## In₂PtCe (space group Cmcm, no. 63)
PBEsol results
DOS spin polarization near EF: 75.01 %
maximum spin magnetic moment on a single atom: 0.483 μB

## Rb2AgRuF6 (space group Fm-3m)
PBEsol results
DOS spin polarization near EF: -99.98 %
maximum spin magnetic moment on a single atom: 0.815 μB

## Ga₂Mn₂Se₅ (space group P3̄m1, no. 164)
r2SCAN+rVV10 results
remark: not the ground state; doubtful
DOS spin polarization near EF: 60.96 %

## Ga₂Co₂Se₅ (space group P3̄m1, no. 164), under 4.5 GPa pressure
r2SCAN+rVV10 results
DOS spin polarization near EF: 99.64 %
maximum spin magnetic moment on a single atom: 1.134 μB

## Sn₂Al₄IrCe (space group P4/mmm, no. 123)
PBEsol results
DOS spin polarization near EF: 60.30 %
maximum spin magnetic moment on a single atom: 0.846 μB

## NiFe₂ (space group P3̄m1, no. 164), biaxially strained by -1% in the (112̄0) plane
PBEsol results
remark: doubtful
DOS spin polarization near EF: -40.45 %

## MnNi3 (space group P63/mmc)
PBEsol results
DOS spin polarization near EF: 9.40 %
G_VRH: 96.20 GPa
Hill-averaged Young's modulus: 248.1 GPa
elastic modulus C11: 339.6 GPa
elastic modulus C12: 144.6 GPa
elastic modulus C13: 102.2 GPa

## Rb2MoWCl12 (space group R-3m), +4.5% biaxial strain in the (0001) plane, other dimensions held
r2SCAN results
DOS spin polarization near EF: 91.07 %
maximum spin magnetic moment on a single atom: 1.182 μB

## Ni₂Pb₃O₅ (space group Cmmm, no. 65)
rev-vdW-DF2 results
remark: doubtful
DOS spin polarization near EF: -30.25 %

## In3TiSn2O6 (space group C2/c)
HISS results
remark: doubtful
DOS spin polarization near EF: 10.60 %
maximum spin magnetic moment on a single atom: 0.900 μB

## VHf₂S₆ (space group R3̄, no. 148), under 1 GPa pressure
r2SCAN+D3(BJ) results
DOS spin polarization near EF: 92.22 %
maximum spin magnetic moment on a single atom: 1.209 μB

## pyrochlore V₂Y₂O₇, under 1.5 GPa pressure
PBEsol results
DOS spin polarization near EF: 97.71 %
maximum spin magnetic moment on a single atom: 1.003 μB

## AlCu₄Ni₂ (space group R3m, no. 160), -2.4% biaxial strain parallel to (0001), zero out-of-plane strain
r2SCAN results
remark: doubtful
DOS spin polarization near EF: -35.29 %
maximum spin magnetic moment on a single atom: 0.427 μB

## AuCeOS (space group Cmme, no. 67), +5.4% [010]/[001] shear strain
PBEsol results
DOS spin polarization near EF: 76.73 %
maximum spin magnetic moment on a single atom: 0.704 μB
E_strain: 2.020 meV/atom
shearing stress: 0.637 GPa

## CoRhCaP₂ (space group I4̄m2, no. 119), +1.5% biaxial strain parallel to (100), zero out-of-plane strain
BLYP results
DOS spin polarization near EF: 19.38 %
maximum spin magnetic moment on a single atom: 0.558 μB

## RuPd8 (space group I4/mmm)
PBEsol results
DOS spin polarization near EF: 3.31 %
G_VRH: 70.25 GPa
Hill-averaged Young's modulus: 189.5 GPa
elastic modulus C11: 323.1 GPa
elastic modulus C12: 123.3 GPa
elastic modulus C13: 179.6 GPa

## GaMo₄Te₄Se₄ (space group F4̄3m, no. 216)
PBEsol results
remark: doubtful: the smearing may have much effect on the result
DOS spin polarization near EF: -5.60 %
maximum spin magnetic moment on a single atom: 0.141 μB

## Ni5Cu7 (space group P3m1), +1.2% biaxial strain in the (0001) plane
r2SCAN results
remark: doubtful: the run may have ended in a false, metastable or unconverged electronic or spin state
DOS spin polarization near EF: -37.90 %

## FeCo2Ga3 (space group P4/mmm)
r2SCAN results
DOS spin polarization near EF: -8.64 %
maximum spin magnetic moment on a single atom: 1.944 μB

## Pt₃VSe₆Te₂ (space group P3m1, no. 156)
rev-vdW-DF2 results
DOS spin polarization near EF: 45.56 %
maximum spin magnetic moment on a single atom: 1.675 μB

## VKCs₂I₆ (space group Fm3̄m, no. 225)
MS2 results
DOS spin polarization near EF: 96.39 %
maximum spin magnetic moment on a single atom: 1.991 μB

## ordered Cs₁.₅Rb₀.₅IrClBr₅ (space group Pmm2, no. 25), under 4 GPa pressure
PBEsol results
remark: doubtful: the smearing may have much effect on the result
DOS spin polarization near EF: -16.81 %
maximum spin magnetic moment on a single atom: 0.420 μB

## Y2Mn3NiSi4 (space group P-4m2)
r2SCAN results
remark: doubtful
DOS spin polarization near EF: 6.52 %
G_VRH: 81.35 GPa
Hill-averaged Young's modulus: 199.7 GPa
elastic modulus C11: 212.0 GPa
elastic modulus C12: 83.23 GPa
elastic modulus C13: 74.84 GPa

## PaAsSe (space group P4/nmm)
PBEsol results
remark: doubtful
DOS spin polarization near EF: 24.78 %